We ran rev-vdW-DF2 on the reaction Al(Me-amd)Cl2* → Al(Me-amd)Cl* + Cl* on Al/Cu-terminated η2-CuAl(001) (axes b < c < a) (Me-amd: N,N'-dimethylacetamidinate) (remark: this method missed its lab check) and found that its barrier height from the adsorbed reactant to the transition state is 0.30 eV and its saddle-point energy with respect to the gaseous reactant is -1.76 eV. We ran r2SCAN+rVV10//rev-vdW-DF2 on the reaction CH2C(CH2)NC* → CH2CCH2* + CN* on Ni-terminated δ-Ni2Si(100) (axes b < a < c) precovered with 7.6 Si per nm² (slab area 1.05 × 10⁻¹⁴ cm² per cell) (remark: the same calculation in rev-vdW-DF2 missed its lab check on clean surfaces' barriers; the barrier may be too high, as the path starts above the reactants' lowest state) and found that its barrier height from the adsorbed reactant to the transition state is 1.26 eV, its reverse activation barrier from the separately adsorbed products is 1.28 eV and its TS energy shift, covered minus clean surface, gas-referenced is 0.27 eV. We ran RPBE//rev-vdW-DF2 on the reaction AlH(N(CH3)2)* → AlH* + N(CH3)2* on Al/Cu-terminated θ-CuAl2(101) and found that its barrier height from the adsorbed reactant to the transition state is 1.00 eV. We ran rev-vdW-DF2 on the formation of Ir(CO)3* and CH2CCH2* from Ir(CH2CCH2)(CO)3* on iridium (111) precovered with CH3C at an areal density of 6.2 × 10¹⁴ cm⁻² (slab area 1.61 × 10⁻¹⁴ cm² per cell) (remark: this method missed its lab check on clean surfaces' barriers; an adsorbed state may be short-lived) and found that its barrier height from the adsorbed reactant to the transition state is 0.32 eV. We ran RPBE//rev-vdW-DF2 on the reaction SiHOC(CH3)(CHC(CH3)(O))* → acac* + SiH* on Pt(111) (acac: acetylacetonate) and found that its barrier height from the adsorbed reactant to the transition state is 0.68 eV. When the elementary step CCCHCHCHCC* + * → CCHCHCHCC* + C* on Rh(100) is calculated with rev-vdW-DF2 (remark: this method missed its lab check; the barrier may be far too high, as the path may not begin at the reactant's lowest pose), the barrier height from the adsorbed reactant to the transition state is 1.48 eV. We ran rev-vdW-DF2 on the reaction TaCp(NH)* → Ta(NH)* + (Cp)* on N-terminated ε-TaN(10-11) (remark: this method missed its lab check; the saddle has no imaginary mode on a rigid slab; a much lower path may exist) and found that its barrier height from the adsorbed reactant to the transition state is 2.68 eV. When the reaction Zr(MeCp)* → Zr* + (MeCp)* on Al-terminated D023-ZrAl3(110) is calculated with r2SCAN+rVV10//rev-vdW-DF2 (remark: the same calculation in rev-vdW-DF2 missed its lab check), the barrier height from the adsorbed reactant to the transition state is 2.40 eV. When the formation of Mo(C6H6)* and C6H6* from Mo(C6H6)2* on molybdenum (321) precovered with CO at an areal density of 6.6 × 10¹⁴ cm⁻² (slab area 1.67 × 10⁻¹⁴ cm² per cell) is calculated with r2SCAN+rVV10//rev-vdW-DF2 (remark: the same calculation in rev-vdW-DF2 missed its lab check on clean surfaces' barriers; a bond is so stretched that an adsorbate may be little more than its pieces; the saddle has no imaginary mode on a rigid slab; a lower path may have been missed), the barrier height from the adsorbed reactant to the transition state is 0.60 eV. When H loss from CH2C* to give CHC* and H* on the Al-terminated (110) facet of Al3Ti already carrying 10.7 C adatoms per nm² (slab area 1.4 × 10⁻¹⁴ cm² per cell) is calculated with r2SCAN+rVV10//rev-vdW-DF2 (remark: the same calculation in rev-vdW-DF2 missed its lab check on clean surfaces' barriers; the surface itself rearranges; the layer rearranges into a lower form than its reference; the layer has a lower arrangement that the search missed; counts from the reactant's rearranged layer; may include a further rebuilding of the surface), the barrier height from the adsorbed reactant to the transition state is 0.68 eV. We ran optB88-vdW//rev-vdW-DF2 on the reaction (Cp)* → cyclo[CCHCHCHCH]* + H* on Si/Ti-terminated Ti5Si3(0001) (remark: the same calculation in rev-vdW-DF2 missed its lab check; the program warned about an electronic state) and found that its barrier height from the adsorbed reactant to the transition state is 0.82 eV. When the bond scission of adsorbed CH3C(CH2)NCHCHNC(CH3)CH3 that gives CH3C(CH3)NCHCHN* and CH3CCH2* on the Al-terminated (100) surface of NiAl is calculated with rev-vdW-DF2 (remark: this method missed its lab check; the barrier may be too low, as DFT didn't follow the whole path), the barrier height from the adsorbed reactant to the transition state is 0.80 eV.